compound & symmetry & functional & result \\
\hline
Al11LaPt & C2/m & DFT (r2SCAN) & ω_p 5.76 eV; r.m.s. Fermi speed 7.27 ×10⁵ m/s; product of resistivity and mean free path 11.5 ×10⁻¹⁶ Ω m²; lowest free-carrier plasma energy 4.81 eV; max. plasma freq. 6.54 eV; resistivity–mean free path product along the best axis 9.40 ×10⁻¹⁶ Ω m² \\
AuNiSr2 & Amm2 & DFT (r2SCAN) & ω_p 3.56 eV; r.m.s. Fermi speed 5.30 ×10⁵ m/s; product of resistivity and mean free path 22.2 ×10⁻¹⁶ Ω m²; lowest free-carrier plasma energy 2.50 eV; max. plasma freq. 4.54 eV; resistivity–mean free path product along the best axis 13.6 ×10⁻¹⁶ Ω m² \\
MgAu4 & Imma & DFT (r2SCAN) & ω_p 6.73 eV; r.m.s. Fermi speed 10.4 ×10⁵ m/s; product of resistivity and mean free path 12.2 ×10⁻¹⁶ Ω m²; lowest free-carrier plasma energy 6.19 eV; max. plasma freq. 7.50 eV; resistivity–mean free path product along the best axis 10.4 ×10⁻¹⁶ Ω m² \\
Nb2Te & P4/nmm & r2SCAN+rVV10 & ω_p 2.50 eV; r.m.s. Fermi speed 2.60 ×10⁵ m/s; product of resistivity and mean free path 24.6 ×10⁻¹⁶ Ω m²; lowest free-carrier plasma energy 1.78 eV; max. plasma freq. 2.79 eV; resistivity–mean free path product along the best axis 21.6 ×10⁻¹⁶ Ω m² \\
AgMg3 & Pmmn & DFT (r2SCAN) & ω_p 6.93 eV; r.m.s. Fermi speed 11.1 ×10⁵ m/s; product of resistivity and mean free path 11.8 ×10⁻¹⁶ Ω m²; lowest free-carrier plasma energy 6.89 eV; max. plasma freq. 7.01 eV; resistivity–mean free path product along the best axis 11.7 ×10⁻¹⁶ Ω m² \\
IrZnGa4 & I4/mcm & DFT (r2SCAN) & ω_p 4.71 eV; r.m.s. Fermi speed 6.03 ×10⁵ m/s; product of resistivity and mean free path 14.1 ×10⁻¹⁶ Ω m²; lowest free-carrier plasma energy 4.67 eV; max. plasma freq. 4.80 eV; resistivity–mean free path product along the best axis 13.1 ×10⁻¹⁶ Ω m² \\
CaScTiIr2 & I-4m2 & DFT (r2SCAN) & ω_p 3.62 eV; r.m.s. Fermi speed 4.40 ×10⁵ m/s; product of resistivity and mean free path 17.3 ×10⁻¹⁶ Ω m²; lowest free-carrier plasma energy 2.92 eV; max. plasma freq. 4.72 eV; resistivity–mean free path product along the best axis 10.3 ×10⁻¹⁶ Ω m² \\
C3Ge3Ti2V4 & C2/c & DFT (r2SCAN) & ω_p 3.32 eV; r.m.s. Fermi speed 3.04 ×10⁵ m/s; product of resistivity and mean free path 15.2 ×10⁻¹⁶ Ω m²; lowest free-carrier plasma energy 2.10 eV; max. plasma freq. 3.86 eV; resistivity–mean free path product along the best axis 11.8 ×10⁻¹⁶ Ω m² \\
Cr2CoNi9 & P4/mmm & DFT (r2SCAN) & ω_p 3.31 eV; r.m.s. Fermi speed 1.91 ×10⁵ m/s; product of resistivity and mean free path 10.6 ×10⁻¹⁶ Ω m²; lowest free-carrier plasma energy 2.45 eV; max. plasma freq. 3.67 eV; resistivity–mean free path product along the best axis 8.74 ×10⁻¹⁶ Ω m² \\
Y6SnTe3Se2 & C2/m & r2SCAN+rVV10 & ω_p 3.63 eV; r.m.s. Fermi speed 5.79 ×10⁵ m/s; product of resistivity and mean free path 22.4 ×10⁻¹⁶ Ω m²; lowest free-carrier plasma energy 3.02 eV; max. plasma freq. 3.90 eV; resistivity–mean free path product along the best axis 19.4 ×10⁻¹⁶ Ω m² \\
Ba5LaPt4 & C2/m & DFT (r2SCAN) & ω_p 2.39 eV; r.m.s. Fermi speed 4.10 ×10⁵ m/s; product of resistivity and mean free path 37.0 ×10⁻¹⁶ Ω m²; lowest free-carrier plasma energy 2.23 eV; max. plasma freq. 2.59 eV; resistivity–mean free path product along the best axis 31.3 ×10⁻¹⁶ Ω m² \\
AlCuZr4 & I422 & DFT (r2SCAN) & ω_p 2.22 eV; r.m.s. Fermi speed 2.45 ×10⁵ m/s; product of resistivity and mean free path 27.2 ×10⁻¹⁶ Ω m²; lowest free-carrier plasma energy 2.12 eV; max. plasma freq. 2.41 eV; resistivity–mean free path product along the best axis 27.0 ×10⁻¹⁶ Ω m² \\
B2CoV & Pnma & DFT (r2SCAN) & ω_p 2.10 eV; r.m.s. Fermi speed 1.57 ×10⁵ m/s; product of resistivity and mean free path 19.1 ×10⁻¹⁶ Ω m²; lowest free-carrier plasma energy 1.77 eV; max. plasma freq. 2.33 eV; resistivity–mean free path product along the best axis 15.7 ×10⁻¹⁶ Ω m² \\
AgCu6Pd & P4/mmm & DFT (r2SCAN) & ω_p 6.41 eV; r.m.s. Fermi speed 8.93 ×10⁵ m/s; product of resistivity and mean free path 11.3 ×10⁻¹⁶ Ω m²; lowest free-carrier plasma energy 6.41 eV; max. plasma freq. 6.42 eV; resistivity–mean free path product along the best axis 11.3 ×10⁻¹⁶ Ω m² \\
BCa2Pd6 & P4/mmm & DFT (r2SCAN) & ω_p 3.44 eV; r.m.s. Fermi speed 6.00 ×10⁵ m/s; product of resistivity and mean free path 26.3 ×10⁻¹⁶ Ω m²; lowest free-carrier plasma energy 3.40 eV; max. plasma freq. 3.52 eV; resistivity–mean free path product along the best axis 23.1 ×10⁻¹⁶ Ω m² \\
ScPdPtAu & I-4m2 & DFT (r2SCAN) & ω_p 4.66 eV; r.m.s. Fermi speed 6.89 ×10⁵ m/s; product of resistivity and mean free path 16.2 ×10⁻¹⁶ Ω m²; lowest free-carrier plasma energy 3.96 eV; max. plasma freq. 5.82 eV; resistivity–mean free path product along the best axis 10.6 ×10⁻¹⁶ Ω m² \\
BaPd2Al9 & P6/mmm & DFT (r2SCAN) & ω_p 3.84 eV; r.m.s. Fermi speed 5.88 ×10⁵ m/s; product of resistivity and mean free path 21.2 ×10⁻¹⁶ Ω m²; lowest free-carrier plasma energy 3.66 eV; max. plasma freq. 4.18 eV; resistivity–mean free path product along the best axis 18.7 ×10⁻¹⁶ Ω m² \\
Zr5Ga2Se2 & Cmce & DFT (r2SCAN) & ω_p 1.96 eV; r.m.s. Fermi speed 2.91 ×10⁵ m/s; product of resistivity and mean free path 40.3 ×10⁻¹⁶ Ω m²; lowest free-carrier plasma energy 1.84 eV; max. plasma freq. 2.16 eV; resistivity–mean free path product along the best axis 34.3 ×10⁻¹⁶ Ω m² \\
BFe4Zr & P6/mmm & DFT (r2SCAN) & ω_p 3.68 eV; r.m.s. Fermi speed 3.52 ×10⁵ m/s; product of resistivity and mean free path 14.1 ×10⁻¹⁶ Ω m²; lowest free-carrier plasma energy 3.37 eV; max. plasma freq. 4.21 eV; resistivity–mean free path product along the best axis 13.9 ×10⁻¹⁶ Ω m² \\
Ca3Ga2Ni & Pnma & DFT (r2SCAN) & ω_p 2.79 eV; r.m.s. Fermi speed 3.20 ×10⁵ m/s; product of resistivity and mean free path 22.3 ×10⁻¹⁶ Ω m²; lowest free-carrier plasma energy 1.64 eV; max. plasma freq. 4.17 eV; resistivity–mean free path product along the best axis 10.8 ×10⁻¹⁶ Ω m² \\
Ca2CuO6Ta & P21/m & DFT (r2SCAN) & ω_p 0.32 eV; r.m.s. Fermi speed 1.15 ×10⁵ m/s; product of resistivity and mean free path 625 ×10⁻¹⁶ Ω m²; lowest free-carrier plasma energy 0.26 eV; max. plasma freq. 0.39 eV; resistivity–mean free path product along the best axis 433 ×10⁻¹⁶ Ω m² \\
IrLa4Zn & F-43m & DFT (r2SCAN) & ω_p 1.51 eV; r.m.s. Fermi speed 1.88 ×10⁵ m/s; product of resistivity and mean free path 43.4 ×10⁻¹⁶ Ω m² \\
InIrMgNi & F-43m & DFT (r2SCAN) & ω_p 4.25 eV; r.m.s. Fermi speed 5.27 ×10⁵ m/s; product of resistivity and mean free path 17.6 ×10⁻¹⁶ Ω m² \\
In3Mg2Sc & P-1 & DFT (r2SCAN) & ω_p 4.28 eV; r.m.s. Fermi speed 5.73 ×10⁵ m/s; product of resistivity and mean free path 16.6 ×10⁻¹⁶ Ω m²; lowest free-carrier plasma energy 3.58 eV; max. plasma freq. 4.84 eV; resistivity–mean free path product along the best axis 13.4 ×10⁻¹⁶ Ω m² \\
Ca5Rh & Pnma & DFT (r2SCAN) & ω_p 2.45 eV; r.m.s. Fermi speed 3.49 ×10⁵ m/s; product of resistivity and mean free path 30.6 ×10⁻¹⁶ Ω m²; lowest free-carrier plasma energy 2.43 eV; max. plasma freq. 2.46 eV; resistivity–mean free path product along the best axis 29.2 ×10⁻¹⁶ Ω m² \\
Rh2In5 & C2/m & DFT (r2SCAN) & ω_p 4.01 eV; r.m.s. Fermi speed 6.70 ×10⁵ m/s; product of resistivity and mean free path 22.4 ×10⁻¹⁶ Ω m²; lowest free-carrier plasma energy 3.05 eV; max. plasma freq. 4.92 eV; resistivity–mean free path product along the best axis 17.1 ×10⁻¹⁶ Ω m² \\
BaBSe3 & C2/m & r2SCAN+rVV10 & ω_p 3.53 eV; r.m.s. Fermi speed 11.8 ×10⁵ m/s; product of resistivity and mean free path 46.4 ×10⁻¹⁶ Ω m²; lowest free-carrier plasma energy 0.09 eV; max. plasma freq. 6.10 eV; resistivity–mean free path product along the best axis 15.5 ×10⁻¹⁶ Ω m² \\
Ag3GaY & Pmmn & DFT (r2SCAN) & ω_p 4.63 eV; r.m.s. Fermi speed 6.59 ×10⁵ m/s; product of resistivity and mean free path 16.4 ×10⁻¹⁶ Ω m²; lowest free-carrier plasma energy 4.38 eV; max. plasma freq. 4.88 eV; resistivity–mean free path product along the best axis 14.7 ×10⁻¹⁶ Ω m² \\
Au2Pt2Zn3 & C2/m & DFT (r2SCAN) & ω_p 6.64 eV; r.m.s. Fermi speed 10.5 ×10⁵ m/s; product of resistivity and mean free path 12.2 ×10⁻¹⁶ Ω m²; lowest free-carrier plasma energy 6.10 eV; max. plasma freq. 7.17 eV; resistivity–mean free path product along the best axis 10.2 ×10⁻¹⁶ Ω m² \\
Ni2Cu3Ga & Cmcm & DFT (r2SCAN) & ω_p 5.20 eV; r.m.s. Fermi speed 5.37 ×10⁵ m/s; product of resistivity and mean free path 10.4 ×10⁻¹⁶ Ω m²; lowest free-carrier plasma energy 4.86 eV; max. plasma freq. 5.66 eV; resistivity–mean free path product along the best axis 9.48 ×10⁻¹⁶ Ω m² \\
AuZn3 & P63/mmc & DFT (r2SCAN) & ω_p 8.45 eV; r.m.s. Fermi speed 13.9 ×10⁵ m/s; product of resistivity and mean free path 9.73 ×10⁻¹⁶ Ω m²; lowest free-carrier plasma energy 8.39 eV; max. plasma freq. 8.58 eV; resistivity–mean free path product along the best axis 9.39 ×10⁻¹⁶ Ω m² \\
Ca6AuGa5 & Cmmm & DFT (r2SCAN) & ω_p 5.07 eV; r.m.s. Fermi speed 7.28 ×10⁵ m/s; product of resistivity and mean free path 15.1 ×10⁻¹⁶ Ω m²; lowest free-carrier plasma energy 4.81 eV; max. plasma freq. 5.23 eV; resistivity–mean free path product along the best axis 13.9 ×10⁻¹⁶ Ω m² \\